Simulation summary

## gas-phase reaction SiHMe3 → SiMe3 + H
PBE0-D3(BJ) results
bond dissociation energy at 298 K (as an enthalpy): 373.8 kJ/mol
ΔS(298 K, 1 bar) for the reaction: 120 J/(mol K)